Simulation summary

LAK run on CsBa2O6At (space group R-3) finished: orientationally averaged effective hole mass (harmonic average) = 1.943 m_0
GFN1-xTB (tight binding) run on PbSi4C5 (space group I-4m2) (remark: doubtful) finished: orientationally averaged effective hole mass (harmonic average) = 0.963 m_0
HISS+SOC run on K2CdSnCl6 (space group R-3) finished: orientationally averaged effective hole mass (harmonic average) = 0.852 m_0, Voigt–Reuss–Hill shear modulus = 9.10 GPa, modulus of elasticity (Hill average) = 24.60 GPa, elastic constant C11 = 46.78 GPa, elastic constant C12 = 26.91 GPa, elastic constant C13 = 20.05 GPa
r²SCAN-L run on ordered Cs0.5K0.5GaS2 (space group I422) finished: orientationally averaged effective hole mass (harmonic average) = 0.836 m_0